Computed values

Q: What does TASK give for monoclinic Be2Sc2Al4O11 (C2/c)?
A: The calculated excess of the least direct gap over the band gap in TASK is 0.05 eV.

Task: estimate the r2SCAN result for orthorhombic TiMnAs (Pnma).
Answer: bulk modulus 114 GPa